DFT results

At the r2SCAN+U level, SrLaCoFeO$_{6}$ (P2$_{1}$/m) shows an E$_{f}$ of -2.41 eV/atom. According to r2SCAN, Cu$_{4}$TiS$_{4}$ (I$\bar{4}$2m) (spin-restricted) has an E$_{f}$ of -0.73 eV/atom.